At the DFT-LDA level, SrOF in C2/m (remark: doubtful: it includes the strain energy of another functional's geometry) shows a formation energy of -3.25 eV per atom.

According to WC, K2PtS2 in Cmc2_1 (pressure: 3 GPa) has a computed band gap of 1.24 eV.

At the rVV10 level, CaMn2O8 in P-3m1 shows an elastic constant C33 of 22.19 GPa, an elastic constant C44 of 19.75 GPa and a Poisson's ratio (Hill average) of 0.289.

At the r²SCAN+D3(BJ) level, GeSiC2 in P-6m2 shows a volume of 15.0 Å³ per atom.

At the r2SCAN meta-GGA level, Ag5BrI4 in I4/mmm (under biaxial strain of +2% in the (110) plane, other dimensions fixed) shows an energy relative to the unstrained cell of 5.570 meV/atom and a mean in-plane stress, positive in tension of 1.489 GPa.

At the MACE-MPA-0 (machine-learned potential) level, Zr2NbCo2 in Immm shows a shear modulus (Hill average) of 44.58 GPa, a Young's modulus (Hill average) of 122.1 GPa, a Poisson's ratio (Hill average) of 0.370, a longitudinal speed of sound in a polycrystal of 5.314 km/s, a transverse speed of sound in a polycrystal of 2.416 km/s and an elastic Debye temperature of 314.8 K.

According to PET-OMAD-S (machine-learned potential), CdHg6Te7 in R3m (remark: without LO-TO splitting) has a highest zone-center phonon frequency of 148 cm⁻¹.

At the BLYP level, Al5P3AsSb in R3m shows a volume of 24.0 Å³ per atom.